Formula & Space group & Case & Theory & Remark & Result \\
\hline
Ba₃Ti₂SnO₉ & Cmmm & at p = 5 GPa & r2SCAN & doubtful & directional harmonic mean hole mass ⟨1/mh*⟩⁻¹ 1.214 m_e \\
Ge₅Si₃ & R3m & - & PBEsol & - & directional harmonic mean hole mass ⟨1/mh*⟩⁻¹ 0.112 m_e \\
SnPtS4 & C2/m & +1% biaxial strain in the (100) plane & PBE+D3(BJ) & - & directional harmonic mean hole mass ⟨1/mh*⟩⁻¹ 0.550 m_e; strain energy Es 2.075 meV per atom; average in-plane stress (tensile positive) 1.646 GPa \\
cubic perovskite strontium stannate & - & - & LDA (VWN) & doubtful & directional harmonic mean hole mass ⟨1/mh*⟩⁻¹ 0.986 m_e \\
Rb₃Na₂Br₅ & I4/mmm & at p = 2 GPa & PBE & - & directional harmonic mean hole mass ⟨1/mh*⟩⁻¹ 1.466 m_e \\
yttrium tantalate (YTaO₄) & P4̄m2 & - & PBEsol & - & directional harmonic mean hole mass ⟨1/mh*⟩⁻¹ 1.335 m_e \\
PbTi₂GeO₆ & P4mm & - & LAK & - & directional harmonic mean hole mass ⟨1/mh*⟩⁻¹ 0.771 m_e \\
SnCdO₂ & P4mm & constrained to the SnZnO₂ lattice & PBE+D3(BJ) & - & directional harmonic mean hole mass ⟨1/mh*⟩⁻¹ 0.766 m_e \\